Calculated properties

| Formula | System | Functional | Average Ge–Ge bond distance to the substrate before the kick [Å] | Ge-F bond distance internal to the group, pre-kick [Å] | Summed Bader atomic charges of the moiety before the momentum kick [e] |
|---|---|---|---|---|---|
| (100) germanium substrate, originally bare with buckled dimers in a p(2×2) pattern, that has taken up 3.1 × 10¹⁴ HF/cm² | recoil ejection of GeF from the surface, whole GeF group kicked along the outward surface normal, 3 Ge–Ge bonds to the surface, group's Ge atom 1.66 Å below the topmost atom, 1.28 nm² cell, 0 K | r²SCAN | 2.47 | 1.78 | -0.06 |